Simulation summary

With r2SCAN, we obtain for CdSnAs2 (P-4m2) (-1.2% biaxial strain in the (001) plane) a softest optical mode frequency at q = 0 (negative if unstable) of 43.00 1/cm, a direction-averaged lattice contribution to the thermal conductivity at 300 K of 9.763 W/m-K, a lattice thermal conductivity perpendicular to the c axis at 300 K of 10.31 W/m-K, a phonon thermal conductivity along the c-axis at 300 K of 8.675 W/m-K and a directionally averaged lattice thermal conductivity at 300 K without isotope scattering of 10.04 W/m-K. In the lab, unstrained CdSnAs2 (I-42d) shows a thermal conductivity of 4 W/(m K) (298 K). In the lab, unstrained CdSnAs2 (chalcopyrite, I-42d) shows a thermal conductivity of 4 W/(m K) (300 K).
Calculations on hexagonal Cd3S2Te (P63mc) with PBEsol yield a softest optical mode frequency at q = 0 (negative if unstable) of 18.47 1/cm, a direction-averaged lattice contribution to the thermal conductivity at 300 K of 3.319 W/m-K, a lattice thermal conductivity perpendicular to the c axis at 300 K of 3.716 W/m-K, a phonon thermal conductivity along the c-axis at 300 K of 2.526 W/m-K and a directionally averaged lattice thermal conductivity at 300 K without isotope scattering of 3.384 W/m-K.
With PBEsol, we obtain for tetragonal LaZnSn2 (P4/nmm) (on the lattice of YZnSn2) a softest optical mode frequency at q = 0 (negative if unstable) of 68.27 1/cm.
Calculations on rhombohedral SrPbSSe (R3m) with r2SCAN yield a softest optical mode frequency at q = 0 (negative if unstable) of 50.80 1/cm, a direction-averaged lattice contribution to the thermal conductivity at 300 K of 1.363 W/m-K, a lattice thermal conductivity perpendicular to the c axis at 300 K of 1.383 W/m-K, a phonon thermal conductivity along the c-axis at 300 K of 1.325 W/m-K and a directionally averaged lattice thermal conductivity at 300 K without isotope scattering of 1.368 W/m-K.
Calculations on rhombohedral ordered Cd0.2Hg0.4Zn0.4Se (R3m) (on the lattice of CdHg2Zn2S5) with Stillinger-Weber (force field) yield a softest optical mode frequency at q = 0 (negative if unstable) of 34.40 1/cm.
Calculations on LaInS2 (R-3m) with r2SCAN yield a softest optical mode frequency at q = 0 (negative if unstable) of 37.03 1/cm.
Calculations on tetragonal Ba2SH2 (I4/mmm) with HSE06 yield a softest optical mode frequency at q = 0 (negative if unstable) of 68.06 1/cm.
Calculations on orthorhombic Sc2TaAsO8 (Cmmm) with HISS yield a softest optical mode frequency at q = 0 (negative if unstable) of -26.92 1/cm.
Calculations on orthorhombic Nb2WCN2 (Amm2) (+4.5% shear strain between [010] and [001]) with PBEsol yield a softest optical mode frequency at q = 0 (negative if unstable) of 157.2 1/cm.
With r2SCAN, we obtain for orthorhombic Li2H4O2BrI (Pmm2) (-1% uniaxial strain along [001]) a softest optical mode frequency at q = 0 (negative if unstable) of 32.92 1/cm, a one-third of the trace of the high-frequency dielectric tensor of 2.986 and a static refractive index n(0) averaged over directions of 1.728.
With PBEsol, we obtain for LaAu5Zn (I-4m2) a softest optical mode frequency at q = 0 (negative if unstable) of 30.25 1/cm, a phonon resistivity ρ_ph perpendicular to c at T = 300 K of 27.92 uOhm cm, a c-axis resistivity due to electron-phonon scattering at 300 K of 27.13 uOhm cm, an e-ph coupling constant of 0.392 and a mean free path of electrons at 300 K of 6.703 nm.
Calculations on RhNiZn2 (P4/mmm) with r2SCAN yield a softest optical mode frequency at q = 0 (negative if unstable) of 87.13 1/cm, a phonon resistivity ρ_ph perpendicular to c at T = 300 K of 4.156 uOhm cm, a c-axis resistivity due to electron-phonon scattering at 300 K of 4.612 uOhm cm, an e-ph coupling constant of 0.092 and a mean free path of electrons at 300 K of 33.39 nm.